r2SCAN+D3(BJ) gives CdZn3STe3 [Pm] a calculated widest gap in the density of states around EF of 1.413 eV and a calculated energy gap between occupied and unoccupied states of 1.413 eV.

HSE06 predicts that In replacing Al (site 6 of 7) in monoclinic Al7P5As2 [No. 8] (substituted fraction x = 1/21) has a calculated widest gap in the density of states around EF of 2.146 eV and a calculated energy gap between occupied and unoccupied states of 2.146 eV.

r²SCAN gives a neutral Cl vacancy defect (site 2 of 7) in triclinic TlBi2Cl7 [No. 2] (simulation box of 40 atoms) a calculated widest gap in the density of states around EF of 1.917 eV and a calculated energy gap between occupied and unoccupied states of 1.249 eV.

GW (G0W0 from r2SCAN) predicts that As replacing O (next to 4 Sc) in monoclinic ScO2 [No. 12] (substituted fraction x = 1/16) has a calculated widest gap in the density of states around EF of 2.071 eV and a calculated energy gap between occupied and unoccupied states of 2.071 eV.